Simulation summary

Calculations on an O vacancy near the interface of monoclinic ZrO2(001) on amorphous SiO2 (4.6 Å into the amorphous SiO2 from interface 2, at a site bonded to 2 Si) with r2SCAN (remark: one site in one model; shallow levels aren't counted) yield a stable charge with the Fermi level at the VBM of monoclinic ZrO2 of 2 e and a stable charge with the Fermi level at the CBM of monoclinic ZrO2 of 0.00 e.